| Crystal | System | Method | Remark | Result |
|---|---|---|---|---|
| Ga_Si defect near the interface of Si₃N₄ with the polar faces of GaN | 2.8 Å into the amorphous Si3N4 from interface 2, the N face, (000-1), of GaN against Si3N4, at a site bonded to 4 N | DFT-HSE06 | one site in one model; the glass itself may hold the carrier; this method missed its lab check | Fermi level position above the GaN VBM where the stable charge state changes between 0 and -1 0.87 eV; conduction band minimum of GaN minus the (0/-1) charge transition level 2.34 eV; trap energy E_T − E_V for the 0/-1 transition, with respect to the a-Si₃N₄ valence band 0.51 eV; trap level (0/-1) below E_C of a-Si₃N₄ 3.93 eV |
| reaction Ni(EtCp)2(g) + 14 O2(g) → Ni(s) + 14 CO2(g) + 9 H2(g) | - | rev-vdW-DF2 | this method missed its lab check, putting depositions too far uphill | ZPE-uncorrected reaction energy (electronic energies only) -55.26 eV; reaction Gibbs energy at 200 °C with all gaseous species at partial pressures of 1 bar -60.59 eV; reaction Gibbs energy at 300 °C with all gaseous species at partial pressures of 1 bar -61.45 eV; reaction Gibbs energy at 400 °C with all gaseous species at partial pressures of 1 bar -62.33 eV |
| first transition state in the aqueous cleavage of the Si-N bond of Si(CH2SiH3)(OH)2-NHSiH3 (a cluster model of SiCN) by F⁻ with NH4⁺ | 3 further explicit waters, etchant at 1 mol/L, its parts already together, associative path; at this point: Si-F forms | ωB97M-V/SMD//B3LYP-D4 | - | Wiberg index of the scissile Si–N bond to the leaving group 0.79; intrinsic atomic orbital (IAO) charge on the Si center 1.77 e; leaving N atom charge (IAO) -1.18 e; Wiberg bond order of the Si–F bond being formed 0.12 |
| protonolysis reaction Ti(CH₃)(NH₂)Cl₂(g) + NH₃(g) → Ti(CH₃)(NH₂)₂Cl(g) + HCl(g) | - | CCSD(T)//ωB97X-D3(BJ) | the same calculation in ωB97M-V missed its lab check on activation energies; the saddle lies below the separated products; its basis overbinds saddles with such heavy atoms, so the barrier is probably too low | enthalpy of the singlet transition state relative to the separated reactants at 298 K 65.8 kJ/mol |